Calculated properties

Compound, Case, Functional, Remark, "Binding energy of the occupied level numbered 12 from the HOMO, degenerate sets counted once [eV]", "Binding energy of the occupied level numbered 13 from the HOMO, degenerate sets counted once [eV]", "Binding energy of the occupied level numbered 14 from the HOMO, degenerate sets counted once [eV]", "Binding energy of the occupied level numbered 15 from the HOMO, degenerate sets counted once [eV]"
gaseous nBuNH2, name: butylamine, G0W0@ωB97X-D3(BJ)//ωB97X-D3(BJ), not checked against measurements, 20.6, 23.0, 25.1, 27.8